Simulation summary

Formula, System, Theory, Remark, Transition-state energy (relative to the separated reactants) [eV], Activation barrier (from the adsorbed state) [eV]
bare Cu(111) surface, "reaction [C4H7O2]* + Ru(tmm)(CO)3 → [C4H7O2]Ru(tmm)(CO)2* + CO (Ru(tmm)(CO)3 = tricarbonyl(trimethylenemethane)ruthenium) at a full inhibitor layer of butanoic acid (bound by nPrCOOH → C4H7O2* + ½ H2; 6.1 per nm²), less one molecule per cell,, 1.48 nm² surface unit cell", rev-vdW-DF2//r2SCAN+rVV10, not checked against measurements; an unconfirmed saddle, 2.18, 2.50